First-principles data

| Formula | Symmetry | Functional | Mean atomic volume [Å³ per atom] |
|---|---|---|---|
| Al2InNaTe4 | #97 | r2SCAN+rVV10 | 29.4 |